Calculated properties

Nb-doped stepped Ir(211) (one dopant atom on the Ir site 2.2 Å below the surface) | rev-vdW-DF2 (remark: this method missed its lab check on pure metals) | reaction energy ΔE for host + Nb(s) → Nb-substituted host + Ir(s) -2.31 eV | seg. energy (ref. like site at depth 4.6 Å, negative favors this site) -0.46 eV
Sc substituting for one Si atom at a depth of 5.0 Å in Ni/Si-terminated NiSi(010), cell edges b₀ < a₀ < c₀ | RPBE on rescaled rev-vdW-DF2 geometries (remark: the same calculation in rev-vdW-DF2 missed its lab check on pure metals) | reaction energy ΔE for host + Sc(s) → Sc-substituted host + Si(s) 0.38 eV